Calculated properties

## Bi2Si2O7 (110) in C2/m, 16.7 Å thick film
SG4 results
theoretical bandgap energy: 2.46 eV

## LaCO (010) in C2/m, 4.0 Å thick film
DFT-LDA results
theoretical bandgap energy: 3.52 eV

## RhPt2Ge4 (010) in C2/m, 8.4 Å thick film
vdW-DF2 results
theoretical bandgap energy: 0.00 eV

## Ba2HgAsSb (010) in P21/m, 9.4 Å thick film
HSE results
theoretical bandgap energy: 1.38 eV

## KZrF5 in Immm, (001) surface, 4.6 Å film
HSE results
theoretical bandgap energy: 8.03 eV

## BaCaHgBi2 in Cmc21, (010) surface, 9.3 Å film
HISS+SOC results
theoretical bandgap energy: 0.19 eV

## WMo4Ge10 in Fmmm, (010) surface, 8.2 Å film
HSE results
theoretical bandgap energy: 0.00 eV

## Sc2GaAlN4 (010) in C2/m, 7.7 Å thick film
HSE results
theoretical bandgap energy: 2.08 eV